Cu3 Ni1 Pt2 in Pmmm, orthorhombic / PBEsol+DMFT / largest lasting moment of a d shell in the paramagnet 0.358 μB / largest instantaneous moment of a d shell 1.044 μB / mass enhancement of the quasiparticles 1.497
MnFeGe in P63/mmc, at 3 GPa / PBEsol+DMFT / largest lasting moment of a d shell in the paramagnet 2.559 μB / largest instantaneous moment of a d shell 2.954 μB
Co3 Ni1 in P63/mmc, hexagonal / PBEsol+DMFT / largest lasting moment of a d shell in the paramagnet 0.850 μB / largest instantaneous moment of a d shell 1.624 μB / mass enhancement of the quasiparticles 2.340
C4 Hf2 V1 W1 in R-3m, rhombohedral / PBEsol+DMFT / largest lasting moment of a d shell in the paramagnet 0.167 μB / largest instantaneous moment of a d shell 1.740 μB / mass enhancement of the quasiparticles 1.107
V2B in I4/mcm, at 20 GPa / PBEsol+DMFT / largest lasting moment of a d shell in the paramagnet 0.097 μB / largest instantaneous moment of a d shell 1.790 μB / mass enhancement of the quasiparticles 1.187
Mo1 Ni2 Si4 Zr1 in P4mm, tetragonal / PBEsol+DMFT / largest lasting moment of a d shell in the paramagnet 0.104 μB / largest instantaneous moment of a d shell 1.712 μB / mass enhancement of the quasiparticles 1.173
Mo1 Nb1 Se1 Te3 in P3m1, trigonal, in the MoVSeTe3 lattice / PBEsol+DMFT / largest lasting moment of a d shell in the paramagnet 0.314 μB / largest instantaneous moment of a d shell 1.800 μB / mass enhancement of the quasiparticles 1.190
bcc Fe, -0.8% uniaxial strain parallel to [111] / PBEsol+DMFT / largest lasting moment of a d shell in the paramagnet 1.629 μB / largest instantaneous moment of a d shell 2.269 μB
Fe6 Ni1 Pt5 in Immm, orthorhombic, ε_biax = +1% in the (100) plane / PBEsol+DMFT / largest lasting moment of a d shell in the paramagnet 2.520 μB / largest instantaneous moment of a d shell 2.775 μB
Co2 Hf2 In1 Ir2 Sn1 in P-4m2, tetragonal / PBEsol+DMFT / largest lasting moment of a d shell in the paramagnet 1.043 μB / largest instantaneous moment of a d shell 1.599 μB / mass enhancement of the quasiparticles 3.059
L10-ordered PdFe / PBEsol+DMFT (remark: not the ground state) / largest lasting moment of a d shell in the paramagnet 2.711 μB / largest instantaneous moment of a d shell 2.876 μB
Fe1 O6 Sb2 in P42/mnm, tetragonal / PBEsol+DMFT / largest lasting moment of a d shell in the paramagnet 3.833 μB / largest instantaneous moment of a d shell 3.861 μB
Ba1 La1 Mn1 O6 Ru1 in I-4, tetragonal / PBEsol+DMFT / largest lasting moment of a d shell in the paramagnet 3.868 μB / largest instantaneous moment of a d shell 3.966 μB
In2 Ni3 in P-3m1, trigonal / PBEsol+DMFT / largest lasting moment of a d shell in the paramagnet 0.356 μB / largest instantaneous moment of a d shell 1.033 μB / mass enhancement of the quasiparticles 1.738
Pt1 Ru1 W2 in Pmmm, orthorhombic / PBEsol+DMFT / largest lasting moment of a d shell in the paramagnet 0.073 μB / largest instantaneous moment of a d shell 1.516 μB / mass enhancement of the quasiparticles 1.035
VO2(R) / PBEsol+DMFT / largest lasting moment of a d shell in the paramagnet 0.656 μB / largest instantaneous moment of a d shell 1.574 μB / mass enhancement of the quasiparticles 2.053
Ni7 Sn1 in Fm-3m, cubic, pressure: 3 GPa / PBEsol+DMFT / largest lasting moment of a d shell in the paramagnet 0.293 μB / largest instantaneous moment of a d shell 1.050 μB / mass enhancement of the quasiparticles 2.008
Al1 C2 Cr2 Zr1 in P63/mmc, hexagonal, in the TiCr2AlC2 lattice / PBEsol+DMFT / largest lasting moment of a d shell in the paramagnet 0.629 μB / largest instantaneous moment of a d shell 2.011 μB / mass enhancement of the quasiparticles 1.605
Ag4Co in Ibam / PBEsol+DMFT / largest lasting moment of a d shell in the paramagnet 1.412 μB / largest instantaneous moment of a d shell 1.746 μB / mass enhancement of the quasiparticles 5.143
Sn4 Te10 V1 in P-3m1, trigonal, -2% uniaxial strain parallel to [11-20] / PBEsol+DMFT / largest lasting moment of a d shell in the paramagnet 2.483 μB / largest instantaneous moment of a d shell 2.807 μB
Co2 Cu1 Sn2 in Pmma, orthorhombic, ε_biax = +1.6% in the (100) plane / PBEsol+DMFT / largest lasting moment of a d shell in the paramagnet 0.279 μB / largest instantaneous moment of a d shell 1.386 μB / mass enhancement of the quasiparticles 1.503
Ti2GaN MAX phase, +2.25% uniaxial strain parallel to [0001] / PBEsol+DMFT / largest lasting moment of a d shell in the paramagnet 0.073 μB / largest instantaneous moment of a d shell 1.549 μB / mass enhancement of the quasiparticles 1.171
Hf3 Ni1 Pt1 Zr3 in R3, rhombohedral / PBEsol+DMFT / largest lasting moment of a d shell in the paramagnet 0.054 μB / largest instantaneous moment of a d shell 1.075 μB / mass enhancement of the quasiparticles 1.030
TiTe2 in P63mc / PBEsol+DMFT / largest lasting moment of a d shell in the paramagnet 0.111 μB / largest instantaneous moment of a d shell 1.538 μB / mass enhancement of the quasiparticles 1.159
Cr1 Fe1 Pt6 in P4/mmm, tetragonal / PBEsol+DMFT / largest lasting moment of a d shell in the paramagnet 3.342 μB / largest instantaneous moment of a d shell 3.633 μB
Ag1 Ir1 Ni4 in P3m1, trigonal / PBEsol+DMFT / largest lasting moment of a d shell in the paramagnet 0.412 μB / largest instantaneous moment of a d shell 1.048 μB / mass enhancement of the quasiparticles 2.357
Al1 Mn1 in Pm-3m, cubic, (001) biaxial strain, ε∥ = +2.4%, ε⊥ = 0 / PBEsol+DMFT / largest lasting moment of a d shell in the paramagnet 2.129 μB / largest instantaneous moment of a d shell 2.679 μB
Fe6PtPd in Fm-3m, +0.5% uniaxial strain along [001] / PBEsol+DMFT / largest lasting moment of a d shell in the paramagnet 2.042 μB / largest instantaneous moment of a d shell 2.517 μB
Ag1 In4 Ni1 in P4/mmm, tetragonal / PBEsol+DMFT / largest lasting moment of a d shell in the paramagnet 0.037 μB / largest instantaneous moment of a d shell 0.955 μB / mass enhancement of the quasiparticles 1.085
H4 K2 Ni1 in I4/mmm, tetragonal / PBEsol+DMFT / largest lasting moment of a d shell in the paramagnet 0.000 μB / largest instantaneous moment of a d shell 0.861 μB
Mn1 Ni1 Sn1 in F-43m, cubic / PBEsol+DMFT / largest lasting moment of a d shell in the paramagnet 3.471 μB / largest instantaneous moment of a d shell 3.644 μB
Fe1 Ni1 Pt2 in P4/mmm, tetragonal / PBEsol+DMFT / largest lasting moment of a d shell in the paramagnet 2.820 μB / largest instantaneous moment of a d shell 2.983 μB